Calculated properties

As2GaIn5Sb4 in Cm by DFT (PBEsol) -> ΔEf -0.10 eV atom⁻¹
AlInNSb in Pmc2_1 by PET-OMAD-S (machine-learned potential) -> atomic volume 20.3 Å3/atom
NbCo3B2 in P6/mmm by PET-OMat-S (machine-learned potential) -> lowest ω_opt(Γ) (< 0 if imaginary) 109.9 cm^-1
CaSe in P63/mmc by hybrid DFT (HSE06) -> computed electronic band gap 3.24 eV; vs lab value: CaSe (NaCl type, Fm-3m): band gap = 3.85 eV (single crystal, 2 K, indirect, X conduction band to Gamma valence band)
BIn3N8Y4 in P3m1, pressurized to 2.5 GPa by SevenNet-l3i5 (machine-learned potential) -> atomic volume 15.9 Å3/atom
Ru3OsTe4Se4 in C2/m, +1.5% uniaxial strain along [100], other dimensions held by DFT (r2SCAN) -> strain energy Es 2.543 meV/atom, tension-positive uniaxial stress 2.663 GPa
SnTe4Zr in Cmc2_1, uniaxial [010] strain of +0.75% by HSE06+D3 -> atomic volume 32.1 Å3/atom
ordered PtSe1.8Te0.2 in Cm, uniaxial [001] strain of -1.2% by r2SCAN+D3(BJ) -> atomic volume 21.2 Å3/atom
FePd12Pt3 in P4/mmm by MACE-MPA-0 (machine-learned potential) -> atomic volume 15.2 Å3/atom
LiMoPO in Pmma, on the lattice of LiMnPO by DFT (r2SCAN) -> mean nearest-neighbour (NN) spacing 2.015 Å, avg. NN distance at the Mo site (2 neighbors) 1.995 Å
TiV2C2 in R-3m by DFT (r2SCAN) -> atomic volume 10.6 Å3/atom
ordered Hf0.5Zr0.5NbN2 in P3m1 by mBEEF (remark: doubtful: it includes the strain energy of another functional's geometry) -> ΔEf -1.10 eV atom⁻¹
Bi3Cd4Rb in P4/mmm by PBEsol+D3(BJ) -> DOS within ~0.2 eV of EF 0.201 states/eV per atom
Ag3Sc3Se4Te2 in C2/m, strained +2.25% in shear between [001] and [010] by HSEsol -> computed lowest direct band-gap energy E_dir 1.752 eV
ZrTaSn2Se8 in P2/m by r2SCAN+rVV10 -> DOS within ~0.4 eV of EF 0.229 states/eV per atom
KO3Ru in Pm-3m by AM05 (remark: doubtful: it includes the strain energy of another functional's geometry) -> ΔEf -1.25 eV atom⁻¹